At the level of a mean-field microkinetic model on optB88-vdW//rev-vdW-DF2 (worse than guessing on published processes), thermal ALD of Ir on Ir(111) from Ir(CH2CHCH2)(CO)3, then H2O2 (doses: 10 Pa for 2 s then 100 Pa for 10 s, with 5 s purges) (remark: this model missed its lab check; the model has no sink for the precursor's carbon, so any that stays limits growth; unlimited, CVD-like growth from an endless supply of gas, with solid C favoured; the outcome rests on a by-product's vapour pressure, which is very unsure) shows a net number of Ir atoms deposited per unit area per cycle at 400 °C of 1400 atoms/nm².